{"formula": "Hf2SnSiO8", "sg": "Cmm2, orthorhombic", "case": "biaxially strained by -1.5% in the (010) plane", "xc": "MACE-MPA-0 (machine-learned potential)", "energy relative to the unstrained cell [meV/atom]": 8.498, "mean in-plane stress, positive in tension [GPa]": -8.206}
{"formula": "Sn2GeSi5", "sg": "Cmm2, orthorhombic", "xc": "DFT (PBE)", "volume [Å³/atom]": 24.3}
{"formula": "Fe6CoPtNi2", "sg": "P4mm, tetragonal", "xc": "rSCAN", "density of states within about 0.2 eV of the Fermi level [states/eV per atom]": 0.629, "spin polarisation near the Fermi level [%]": -60.83, "largest spin moment on one atom [μB]": 3.069}
{"formula": "Pd2GeSi", "sg": "Pmc21, orthorhombic", "case": "sheared by +3.6% between the [001] and [100] axes", "xc": "DFT (PBEsol)", "theoretical band gap [eV]": 0.00}
{"formula": "MgCdZnS3", "sg": "P3m1", "xc": "MACE-MPA-0+D3(BJ) (machine-learned potential)", "volume [Å³/atom]": 22.3}
{"formula": "PdZnAl6", "sg": "Pmmm", "case": "-1% uniaxial strain along [100]", "xc": "DFT (PBE)", "volume [Å³/atom]": 15.8}
{"formula": "SrSnN2", "sg": "P4/nmm, tetragonal", "case": "keeping the SrTiN2 lattice", "xc": "MACE-MPA-0 (machine-learned potential)", "elastic constant C11 [GPa]": 179.8, "elastic constant C12 [GPa]": 237.3, "elastic constant C13 [GPa]": 122.9, "elastic constant C33 [GPa]": 314.1, "elastic constant C44 [GPa]": 41.79}
{"formula": "Ga3Ni2", "sg": "P-3m1, trigonal", "case": "keeping the Al3Ni2 lattice", "xc": "DFT (PBE)", "resistivity times mean free path, ρλ (along c) [10⁻¹⁶ Ω m²]": 18.22}
{"formula": "zirconium monosilicide", "sg": "Cmmm, orthorhombic", "observed": "ZrSi (phase not stated): formation enthalpy -35.4 kcal/mol (298 K)", "xc": "DFT (PBE)", "formation energy [eV/atom]": -0.56}
{"formula": "InGaAl2Se6", "sg": "Cm", "xc": "MS2", "electron effective mass [m_e]": 0.28}
{"formula": "Sr2HfZrO6", "sg": "I4/m, tetragonal", "case": "-1.5% biaxial strain in (001), no Poisson relaxation", "xc": "HSE06@PBE", "theoretical smallest direct gap [eV]": 5.820}
{"formula": "Pt5B4", "sg": "P63/mmc, hexagonal", "xc": "r2SCAN+rVV10", "theoretical band gap [eV]": 0.00}